When D03 Fe3Ni is calculated with r2SCAN, the enthalpy of formation is 0.0 eV atom⁻¹.
We ran r2SCAN on B2 O3 in Fdd2, #43 and found that its net magnetization is 0.0 μ_B/atom.
We ran r2SCAN on B1 Ge1 O5 Sc1 in P31, #144 and found that its ρ is 4.19 g/cm^3, its formation energy with respect to competing phases is 125 meV per atom and its cohesive energy per atom is 6.14 eV atom⁻¹.
We ran r2SCAN on Ir1 Mg1 O6 Sr2 in Fm-3m, #225 and found that its ρ is 6.62 g/cm^3, its formation energy with respect to competing phases is -68 meV per atom and its cohesive energy per atom is 5.26 eV atom⁻¹.
When a (110)-oriented surface of Cu3 O4 V1 in I-42m, #121 is calculated with r2SCAN+U+rVV10 (remark: may be polar), the surface energy σ is 1.1 J m⁻².
In experiments on SrCO3 (Pnma), the density is 3.7 g/cm³ (288 to 298 K). We ran r2SCAN on post-aragonite SrCO3 in Pmmn, #59 and found that its ρ is 4.22 g/cm^3, its formation energy with respect to competing phases is 91 meV per atom and its cohesive energy per atom is 5.96 eV atom⁻¹.
We ran r2SCAN on Ti2W3C3 in R-3m and found that its ρ is 12.09 g/cm^3, its formation energy with respect to competing phases is 131 meV per atom, its cohesive energy per atom is 7.44 eV atom⁻¹ and its electronic density of states at the Fermi level N(EF) is 0.48 per eV per atom.
When Ge1 N3 Ti4 in P63/mmc, #194 is calculated with r2SCAN+DMFT at 600 K, the share of the density of states projected onto magnetic ions at the poorer gap edge in dynamical mean-field theory (0 if there is no gap or a wide band sets it) is 0.00 %.
We ran PET-MAD, harmonic, on a structure that the potential relaxed and DFT didn't on Ga1 S2 in Ima2, #46 and found that its lowest Γ-point optical phonon frequency from a machine-learned potential (negative if imaginary) is 14 cm-1, its highest zone-centre mode wavenumber from an ML force field neglecting LO/TO splitting is 479 cm-1, its minimum phonon frequency over cell-doubling q-points with a machine-learned interatomic potential (negative values denote imaginary frequencies) is -11 cm-1 and its highest phonon frequency from a machine-learned interatomic potential is 479 cm-1.
When Ac1 S2 in C2/m, #12 is calculated with r2SCAN, the optical dielectric constant calculated with r2SCAN is 5.68.
We ran HSE06 on Gd3 In5 O12 in P-6m2, #187 and found that its computed energy band gap is 2.4 eV.
When Cu2 Mg3 Mn1 O16 V4 in C2/m, #12 is calculated with r2SCAN+U, the enthalpy of formation is -2.3 eV atom⁻¹.
When Au1 Nb1 Sn2 in Amm2, #38 is calculated with r2SCAN, the ρ is 10.30 g/cm^3, the formation energy with respect to competing phases is 79 meV per atom, the cohesive energy per atom is 4.17 eV atom⁻¹ and the electronic density of states at the Fermi level N(EF) is 0.63 per eV per atom.
We ran r2SCAN+U on LaMnHfO5 in P1 and found that its ρ is 7.11 g/cm^3 and its formation energy with respect to competing phases is 66 meV per atom.
When Al1 Fe1 H6 Na1 in F-43m, #216 is calculated with r2SCAN, the modulus of rigidity (G) is 64 GPa and the E-modulus is 150 GPa.
When Rh3 Sn1 in I4/mmm, #139 is calculated with r2SCAN, the ρ is 11.77 g/cm^3, the formation energy with respect to competing phases is -9 meV per atom, the cohesive energy per atom is 5.18 eV atom⁻¹ and the electronic density of states at the Fermi level N(EF) is 0.64 per eV per atom.
We ran r2SCAN on In2TaO5 in Cc and found that its net magnetization is 0.0 μ_B/atom.
We ran r2SCAN+rVV10 on a (10-1)-oriented surface of Mg2(CH2O2N)(BO3) in P21, #4 and found that its surface energy σ is 0.7 J m⁻².
When Au1 Fe1 Se3 Zn1 in P21212, #18 is calculated with r2SCAN+rVV10, the net magnetization is 0.0 μ_B/atom.
When Ga1 Hf2 O4 in P21/c, #14 is calculated with r2SCAN, the net magnetization is 0.0 μ_B/atom.
When Bi1 Cu1 O6 V1 in P-1, #2 is calculated with r2SCAN+rVV10, the computed energy band gap is 0.0 eV.
When O3 Ta1 Ti1 in P1, #1 is calculated with r2SCAN+U, the net magnetization is 0.0 μ_B/atom.
We ran r2SCAN+rVV10 on O5 Ru1 Ta1 in P2/m, #10 and found that its net magnetization is 0.0 μ_B/atom.
When In2 Si1 Te5 in Cmc21, #36 is calculated with r2SCAN+rVV10, the enthalpy of formation is -0.3 eV atom⁻¹.